Computed values

LDA gives AlInS$_3$ (#160) a formation energy of -0.88 eV atom⁻¹.
PBEsol gives Ga$_4$AlP$_5$ (#119) a formation energy of -0.44 eV atom⁻¹.